First-principles data

r2SCAN+rVV10 shifted to the HSE06 gap gives C17H18BrO2P in P-1 a refractive index at 589 nm in a direction 21° from the a axis of 1.74, an index of refraction at 589 nm for light polarized almost perpendicular to the ac-plane of 1.81 and a n at 589 nm along the indicatrix axis 20° from the crystallographic c axis of 1.89.
r2SCAN shifted to the HSE06 gap gives Ag3(PF6)Br2 in C2/m a refractive index at 589 nm in a direction 24° from the a axis of 1.75, a refractive index for 589 nm light polarised parallel to the b-axis of 1.79 and a n at 589 nm along the indicatrix axis 26° from the crystallographic c axis of 1.86.
r2SCAN shifted to the HSE06 gap gives CsNaNpF6 in P-31c an ordinary index n_o at 589 nm (E ⊥ c) of 1.42 and a refractive index along the c axis at 589 nm of 1.40.
r2SCAN shifted to the HSE06 gap gives Li2HgRhF8 in Cmmm a refractive index for 589 nm light polarised parallel to the a-axis of 1.57, a refractive index for 589 nm light polarised parallel to the b-axis of 1.95 and a refractive index along the c axis at 589 nm of 1.64.
r2SCAN+rVV10 shifted to the HSE06 gap gives Ca5Bi3F in I4/mcm an ordinary index n_o at 589 nm (E ⊥ c) of 4.03 and a refractive index along the c axis at 589 nm of 3.97.
r2SCAN+rVV10 shifted to the HSE06 gap gives C13H16N2O5 in P-1 a refractive index n for 589 nm light polarised nearly normal to the b–c plane of 1.60, a refractive index at 589 nm for light polarized at 41° to b of 1.81 and a n at 589 nm along the indicatrix axis 32° from the crystallographic c axis of 1.93.
r2SCAN+rVV10 shifted to the HSE06 gap gives CsBaP3 in C2/m a refractive index for 589 nm light polarised parallel to the b-axis of 2.84, a n at 589 nm along the indicatrix axis 4° from the crystallographic c axis of 2.90 and a refractive index n for 589 nm light polarised nearly normal to the b–c plane of 3.15.
r2SCAN shifted to the HSE06 gap predicts that CsBaAu3H6 in R3 has an ordinary index n_o at 589 nm (E ⊥ c) of 2.17 and a refractive index along the c axis at 589 nm of 2.00.
r2SCAN+rVV10 shifted to the HSE06 gap predicts that C10H14N8NiO2 in C2/m has a refractive index at 589 nm in a direction 11° from the a axis of 1.56, a n at 589 nm along the indicatrix axis 33° from the crystallographic c axis of 1.61 and a refractive index for 589 nm light polarised parallel to the b-axis of 1.79.
r2SCAN shifted to the HSE06 gap predicts that Bi6MgNb3O18 in P1 has a n at 589 nm along the indicatrix axis 30° from the crystallographic c axis of 2.47, a refractive index at 589 nm for light polarized at 12° to b of 2.61 and a refractive index at 589 nm in a direction 21° from the a axis of 2.81.
r2SCAN shifted to the HSE06 gap predicts that beta-Cu2V2O7 in C2/c has a refractive index n for 589 nm light polarised nearly normal to the b–c plane of 1.98, a refractive index for 589 nm light polarised parallel to the b-axis of 2.25 and a n at 589 nm along the indicatrix axis 7° from the crystallographic c axis of 2.26. Experiment gives it a refractive index of 2.055 (β, at 589 nm).
r2SCAN+U+rVV10 shifted to the HSE06 gap gives tungsten pentafluoride in C2/c a n at 589 nm along the indicatrix axis 45° from the crystallographic c axis of 1.64, a refractive index for 589 nm light polarised parallel to the b-axis of 1.72 and a refractive index at 589 nm in a direction 28° from the a axis of 1.76.
r2SCAN shifted to the HSE06 gap + spin-orbit coupling predicts that RbBiS2 in R-3m has an ordinary index n_o at 589 nm (E ⊥ c) of 3.75 and a refractive index along the c axis at 589 nm of 3.07.
r2SCAN+rVV10 shifted to the HSE06 gap gives Na2LiGaBr4 in Imma a refractive index for 589 nm light polarised parallel to the a-axis of 1.97, a refractive index for 589 nm light polarised parallel to the b-axis of 1.99 and a refractive index along the c axis at 589 nm of 1.98.
r2SCAN+U+rVV10 shifted to the HSE06 gap predicts that BiCrBr6 in C2 has an index of refraction at 589 nm almost perpendicular to the ab-plane of 2.25, a refractive index at 589 nm in a direction 5° from the a axis of 2.36 and a refractive index for 589 nm light polarised parallel to the b-axis of 2.36.
r2SCAN shifted to the HSE06 gap + spin-orbit coupling gives PbHBrF2 in P2_1/m a refractive index for 589 nm light polarised parallel to the b-axis of 2.02, an index of refraction at 589 nm almost perpendicular to the ab-plane of 2.11 and a refractive index at 589 nm in a direction 6° from the a axis of 2.29.
r2SCAN shifted to the HSE06 gap + spin-orbit coupling gives K4BiH in Cmcm a refractive index for 589 nm light polarised parallel to the a-axis of 2.44, a refractive index for 589 nm light polarised parallel to the b-axis of 2.62 and a refractive index along the c axis at 589 nm of 2.21.
r2SCAN+rVV10 shifted to the HSE06 gap gives C10H8N4O2 in P-1 a n at 589 nm along the indicatrix axis 30° from the crystallographic c axis of 1.66, a refractive index at 589 nm for light polarized at 28° to b of 2.01 and a refractive index at 589 nm in a direction 49° from the a axis of 2.37.
r2SCAN+rVV10 shifted to the HSE06 gap predicts that C14H16BrNO4 in P21 has a refractive index at 589 nm in a direction 10° from the a axis of 1.69, an index of refraction at 589 nm almost perpendicular to the ab-plane of 1.87 and a refractive index for 589 nm light polarised parallel to the b-axis of 2.00.
r2SCAN+U shifted to the HSE06 gap predicts that Ba2YMoO6 in I4/mmm has an ordinary index n_o at 589 nm (E ⊥ c) of 2.25 and a refractive index along the c axis at 589 nm of 2.31.
r2SCAN+rVV10 shifted to the HSE06 gap gives PuO2(OH)2 in C2/m a refractive index at 589 nm in a direction 3° from the a axis of 1.93, a refractive index for 589 nm light polarised parallel to the b-axis of 1.94 and an index of refraction at 589 nm almost perpendicular to the ab-plane of 2.21.
r2SCAN shifted to the HSE06 gap gives Ca2PtRhO6 in C2/m a refractive index at 589 nm in a direction 4° from the a axis of 2.46, a refractive index for 589 nm light polarised parallel to the b-axis of 2.95 and an index of refraction at 589 nm almost perpendicular to the ab-plane of 5.17.
r2SCAN+rVV10 shifted to the HSE06 gap gives C17H20ClN in P2_1 a n at 589 nm along the indicatrix axis 36° from the crystallographic c axis of 1.66, a refractive index for 589 nm light polarised parallel to the b-axis of 1.76 and a refractive index at 589 nm in a direction 14° from the a axis of 1.77.
r2SCAN+U shifted to the HSE06 gap gives Ni3(AsO4)2 in P-1 a n at 589 nm along the indicatrix axis 30° from the crystallographic c axis of 1.93, a refractive index at 589 nm for light polarized at 62° to b of 1.97 and a refractive index at 589 nm in a direction 25° from the a axis of 2.02.
r2SCAN+rVV10 shifted to the HSE06 gap predicts that W3MoSe2S6 in P-6m2 has an ordinary index n_o at 589 nm (E ⊥ c) of 4.83 and a refractive index along the c axis at 589 nm of 3.14.
r2SCAN shifted to the HSE06 gap gives Sr5Cr2N6 in C2/c a n at 589 nm along the indicatrix axis 22° from the crystallographic c axis of 2.86, a refractive index for 589 nm light polarised parallel to the b-axis of 2.83 and a refractive index at 589 nm in a direction 34° from the a axis of 3.14.
r2SCAN shifted to the HSE06 gap gives La3BeAlS7 in P6_3 an ordinary index n_o at 589 nm (E ⊥ c) of 2.63 and a refractive index along the c axis at 589 nm of 2.58.
r2SCAN+rVV10 shifted to the HSE06 gap gives platinum(IV) bromide in P2/c a refractive index for 589 nm light polarised parallel to the b-axis of 3.58, a n at 589 nm along the indicatrix axis 36° from the crystallographic c axis of 3.62 and a refractive index at 589 nm in a direction 19° from the a axis of 4.08.
r2SCAN shifted to the HSE06 gap gives SrZnS2 in Pnma a refractive index for 589 nm light polarised parallel to the a-axis of 2.25, a refractive index for 589 nm light polarised parallel to the b-axis of 2.27 and a refractive index along the c axis at 589 nm of 2.24.
r2SCAN+rVV10 shifted to the HSE06 gap predicts that BaSrCdAsP in Cmc2_1 has a refractive index for 589 nm light polarised parallel to the a-axis of 3.63, a refractive index for 589 nm light polarised parallel to the b-axis of 3.72 and a refractive index along the c axis at 589 nm of 3.35.
r2SCAN shifted to the HSE06 gap predicts that Rb3NaPbO4 in P2_1/c has a n at 589 nm along the indicatrix axis 8° from the crystallographic c axis of 1.83, a refractive index n for 589 nm light polarised nearly normal to the b–c plane of 1.86 and a refractive index for 589 nm light polarised parallel to the b-axis of 1.86.
r2SCAN+rVV10 shifted to the HSE06 gap gives Rb2Ac2HfS6 in C2/m a n(589 nm, E ⊥ ab) of 2.12, a refractive index for 589 nm light polarised parallel to the a-axis of 2.29 and a refractive index for 589 nm light polarised parallel to the b-axis of 2.30.